Computed values

Calculations on Ba3MgAg2 (space group P4/mmm, no. 123) with HSEsol yield a N(E) within ~0.4 eV of EF of 0.779 states/eV per atom.

Calculations on Sc2SbTe (space group P63/mmc, no. 194) with GGA-PBEsol yield a mean atomic volume of 24.5 Å³ per atom.

Calculations on LaZnAs2(100) surface (space group P4/nmm, no. 129) (8.1 Å slab) with rev-vdW-DF2 (remark: doubtful: it includes the strain energy of another functional's geometry) yield a surface energy per unit area of 0.68 J/m^2.

With BEEF-vdW, we obtain for a neutral H interstitial in La2IrPt3Ga4 (space group P-4m2) (30-atom cell, from the pure elements) (remark: doubtful: it includes the strain energy of another functional's geometry) a formation energy of 0.31 eV.

With r2SCAN+SOC, we obtain for La2IrRh2Hg (space group C2/m) (remark: doubtful: it includes the strain energy of another functional's geometry) a heat of formation of -0.62 eV per atom.

Calculations on an indium-on-gallium substitution in GaAl3PAs3 (space group Pmm2, no. 25) (1 of 4 replaced) with PET-MAD-S 1.6+D3(BJ) (machine-learned potential) yield a substitution energy E_sub of 0.24 eV.

Calculations on TaMoS3Se (space group Cm, no. 8) with GGA-PBEsol yield a N(E) within ~0.4 eV of EF of 0.374 states/eV per atom.

Calculations on MoBr3 (molybdenum tribromide) (space group Pmmn, no. 59) with mBEEF yield a calculated max. energy gap near EF of 2.054 eV and a calculated gap between the highest occupied and lowest unoccupied levels of 2.054 eV.

With r²SCAN, we obtain for In substituting for Sn in Ti2Sn (space group Cmcm) (1 in 12) a cell length a of 3.614 Å, a b-axis lattice constant of 13.77 Å, a c of 4.413 Å, an average of the 10 shortest interatomic distances from the doping site of 2.926 Å and a relative variation of the volume per atom of 0.034 %.

With GGA-PBEsol, we obtain for a neutral vacant germanium site in MgY2GeO6 (space group R-3, no. 148) (40-atom supercell) a calculated max. energy gap near EF of 4.359 eV and a calculated gap between the highest occupied and lowest unoccupied levels of 0.000 eV.

Calculations on a manganese-on-iron substitution in TaRuFeAl (space group F-43m, no. 216) (1 of 8 replaced) with r2SCAN+rVV10 (remark: doubtful: the moment doesn't fit the electron count, so bands are partly filled on this k-mesh) yield a net spin magnetisation per cell of 0.778 Bohr magnetons and a highest spin moment of any atom of 0.734 Bohr magnetons.

Calculations on Sc8SiAs3Te4 (space group R-3m, no. 166) with r²SCAN yield a cell length a of 7.972 Å and a c of 20.03 Å.